DFT results

* SiHMe3 adsorbed on Si(100)-(2×1), with one OH and one H on each dimer, and every OH on the same side of the row, undissociated, 0.85 molecules/nm²: HSE06-D3//r²SCAN+rVV10 (remark: not checked against measurements) electronic adsorption energy ΔE_ads, exothermic negative -0.44 eV
* Co substituting for Si at the coincidence interface of Si-terminated CoSi2(111) with Ru(0001), one antisite atom per 0.86 nm², matched at 7:13 surface cells, rotated by 5.2°, Ru strained by 2% and 2%: GGA-PBEsol (remark: the same calculation in r2SCAN missed its lab check; an idealized interface, with no sites tried inside the Ru; the conductor would break within itself first) negative of the Rice–Wang embrittling potency for an antisite atom on the CoSi₂ fracture surface -0.70 eV
* ZrO₂ (Pca2₁) doped with Ce at 18.8% of the cation sublattice, mechanically free, single Zr₂₆Ce₆O₆₄ SQS, monodomain, long axis as 1, polarization as 3, sign of P taken from the fluorite reference: DFT-LDA (remark: not checked against measurements) piezoelectric coefficient d33 -3.6 pm/V, piezoelectric coefficient d31 3.6 pm/V, piezoelectric coefficient d32 -2.5 pm/V, piezoelectric coefficient d15 0.8 pm/V, piezoelectric coefficient d24 12.1 pm/V, film piezoelectric modulus d33,f under substrate clamping, along c -3.29 pm/V
* GaN(0001):H, reaction NH3(g) + H* → NH2* + H2(g) (exchange with a surface group; the molecule's H atom bonds to the surface group's H atom, and the rest of the molecule stays on the surface) at a surface Ga atom, H adatoms at 0.75 per surface atom, 1.05 nm² cell: RPBE//r²SCAN+rVV10 (remark: not checked against measurements) forward reaction barrier from the adsorbed state 1.53 eV, relative energy of the transition state (zero = separated reactants) 0.31 eV, reverse activation energy from the adsorbed products 0.33 eV
* V_O with added F near the a-Al₂O₃/a-InGaZnO₄ interface, distance from interface 1 into the amorphous InGaZnO₄: 6.4 Å: HISS (remark: one site in one model; the defect moves or rebonds away from this site; a lower structure may be missing; not checked against measurements) DFT reaction energy of passivation against F₂ molecules, EF at mid-gap in amorphous InGaZnO₄ (negative values exothermic) -2.33 eV, ΔE_pass for HF → passivated defect + 1/2 H₂, EF at midgap of a-InGaZnO₄ (negative = exothermic) 0.71 eV
* ScAl [Pm-3m]: GGA-PBEsol (remark: not checked against measurements) Schottky defect formation energy per formula unit, non-interacting defects 1.87 eV, antisite pair formation energy (non-interacting defects) 1.94 eV, Sc Frenkel defect formation energy per pair, non-interacting limit 4.88 eV, Al Frenkel defect formation energy per pair, non-interacting limit 4.30 eV
* alpha-Al2O3 [R-3c], Fe on Al's site, neutral, 5 unpaired electrons, 1e20 defects/cm³: r²SCAN + T-matrix and Boltzmann transport (remark: this method missed its lab check; leaves out scattering by the defect's spin or reorientation) mean phonon-defect scattering rate τ⁻¹ at 2 THz from the force-constant perturbation VK alone 0.045 ns⁻¹, mean phonon-defect scattering rate τ⁻¹ at 3 THz from the force-constant perturbation VK alone 0.24 ns⁻¹, mean phonon-defect scattering rate τ⁻¹ at 4 THz from the force-constant perturbation VK alone 0.83 ns⁻¹, mean phonon-defect scattering rate τ⁻¹ at 6 THz from the force-constant perturbation VK alone 6.8 ns⁻¹, mean phonon-defect scattering rate τ⁻¹ at 8 THz from the force-constant perturbation VK alone 33 ns⁻¹, mean phonon-defect scattering rate τ⁻¹ at 12 THz from the force-constant perturbation VK alone 45 ns⁻¹
* elementary step CH₂CHCH* + O* → CHCHCH* + OH* on Co(0001): harmonic transition-state theory on RPBE//rev-vdW-DF2 lg(kf/s⁻¹) at 200 °C, site-normalised, unit coverages 2.5, lg(kf/s⁻¹) at 300 °C, site-normalised, unit coverages 4.4, lg(kf/s⁻¹) at 400 °C, site-normalised, unit coverages 5.7, common logarithm of the rate constant of the back reaction in s⁻¹ per site, at 300 °C and unit coverages 6.1
* substitutional O on the S sublattice next to an adjacent V_S in the same S sublayer of unsupported monolayer 2H-MoS₂: r²SCAN+rVV10 (remark: not checked against measurements) charge-neutral formation energy with respect to O₂ gas and α-sulfur 1.59 eV
* gas-phase reaction TiCp2Cl2 → TiCp2Cl + Cl: ωB97M-V//PBE0-D3(BJ) (remark: unsure, as CCSD(T) disagrees) BDE_298 287.8 kJ/mol, free energy change ΔG for the reaction at 298 K, 1 bar 243 kJ/mol, free energy change ΔG for the reaction at 500 K, 1 bar 213 kJ/mol, free energy change ΔG for the reaction at 700 K, 1 bar 183 kJ/mol
* C11b-phase MoSi₂ bicrystal boundary of symmetric tilt type, with grain boundary plane (1 1 10) and rotation axis [11̄0]: GGA-PBEsol (remark: not checked against measurements) separation energy 3.36 J/m^2
* SiO2 on Si(001) (model 3), Si atom (bonded to 4 O at 1.53 to 1.69 Å; 1.5 Å from the defect's centre; 4.0 Å into the amorphous SiO2 from the interface) at an O dangling bond (backed by one Si) (charge -1; 5.5 Å into the amorphous SiO2 from the interface) in a stack: r²SCAN ΔSCF on HSE06 geometries (remark: atoms' shifts narrowly missed their lab check; one small model of the interface; the frozen core made Si's shifts 12% too large in test molecules; includes this model's interface dipole) ΔBE(Si 2p) vs. the interior mean of defect-free Si 1.16 eV